hexagonal MoS2 (0001)/SrN2O6 (111) interface
functional: r2SCAN+rVV10 with HSE06 band edges
valence offset (film less substrate): 4.20 eV
conduction offset (film less substrate): -0.13 eV

CdSnAs2 (110)/AgAlTe2 (110) interface
functional: r2SCAN+rVV10 with dielectric-dependent hybrid r2SCAN band edges
remark: not checked against measurements
valence offset (film less substrate): 0.38 eV
conduction offset (film less substrate): -1.72 eV

ThCu2P2 (0001)/hexagonal Si3N4 (0001) interface
functional: r2SCAN+rVV10 with HSE06 band edges
valence offset (film less substrate): 0.86 eV
conduction offset (film less substrate): -4.58 eV

R-3c LaAlO3(11-20) on Fm-3m GeTe(110)
functional: r2SCAN+rVV10 with HSE06 band edges
valence offset (film less substrate): -3.25 eV
conduction offset (film less substrate): 1.71 eV

CuGaSe2 (110)/InGaP2 (100) [zincblende (110)] interface
functional: r2SCAN+rVV10 with HSE06 band edges
remark: not checked against measurements
valence offset (film less substrate): 0.10 eV
conduction offset (film less substrate): -0.31 eV

BaZnF4 (010)/Lu2Sn2O7 (110) interface
functional: r2SCAN+rVV10 with HSE06 band edges
valence offset (film less substrate): -1.77 eV
conduction offset (film less substrate): 0.95 eV

Ag2BaS2 (0001)/HfS2 (0001) interface
functional: r2SCAN+rVV10 with HSE06 band edges
valence offset (film less substrate): 0.98 eV
conduction offset (film less substrate): 1.12 eV

BaGeO3 (001)/Si (110) interface
functional: r2SCAN+rVV10 with HSE06 band edges
valence offset (film less substrate): -4.31 eV
conduction offset (film less substrate): 0.08 eV